Compound	Symmetry	Functional	E_f [eV atom⁻¹]	experimental value
LaAu4Sb	F-43m	r2SCAN	-0.49	-
Li3Sc2PuS6	C2/m	r2SCAN	-1.97	-
Ti2TaRh3	P2/m	r2SCAN	-0.68	-
Zr3CoSi3	C2/m	r2SCAN	-0.92	-
Ba2LaIr	R3m	r2SCAN	-0.34	-
SrAgZn	C2/m	r2SCAN	-0.26	-
Na3MnCr3O8	R-3m	r²SCAN+U	-2.22	-
MnInF5	C2/c	r²SCAN+U	-2.84	-
Mg5Ag6Sn	Cmmm	r2SCAN	-0.17	-
Mg14HfNb	Amm2	r2SCAN	0.10	-
CaSnSe2	P4/nmm	r²SCAN+rVV10	-1.37	-
Mg(ClO4)2	P21/c	r2SCAN	-0.53	formation enthalpy -588.3 kJ/mol (298 K)
TiPd6Cu	P4/mmm	r2SCAN	-0.38	-
Mg7Ag5In	Imm2	r2SCAN	-0.12	-
C14H14N2O	P-1	r²SCAN+rVV10	-0.09	-
LaPt2In	P63/mmc	r2SCAN	-1.02	-
Cs5H3At2	C2/m	r²SCAN+rVV10	-0.79	-
PuNb2O8	C2/m	r2SCAN	-2.79	-
BaAgIn2	R-3m	r2SCAN	-0.41	-
MgIrPd2B	P4/mmm	r2SCAN	-0.43	-
Sr6In5	Immm	r2SCAN	-0.49	-
Tm10Mn13C18	I-43m	r2SCAN	-0.40	-
Zr2CoGe	Pmn21	r2SCAN	-0.58	-
BaPb3Te4	Cmmm	r²SCAN+rVV10	-0.87	-